DFT results

Q: What does DFT (PBEsol) give for the tetragonal polymorph of Hf₀.₂₅Zr₀.₇₅O₂ (P42/nmc) with titanium replacing 3.12% of the host cations (stress-free, one quasi-random Zr24Hf7TiO64 cell) (remark: the same calculation in r2SCAN+rVV10 missed its lab check)?
A: The energy relative to the polar Pca21 phase is 32.2 meV per formula unit.

Task: estimate the HSE06 on r²SCAN+rVV10 geometries result for tetragonal (P42/nmc) Hf₀.₅Zr₀.₅O₂ co-doped with 12.5 at.% Y and 6.25 at.% Mo (cation basis) (stress-free, one quasi-random Hf13Zr13Y4Mo2O64 cell) (remark: the same calculation in r2SCAN+rVV10 missed its lab check; the tetragonal cell is distorted, and is tetragonal only on average).
Answer: energy relative to the polar Pca21 phase -16.7 meV per formula unit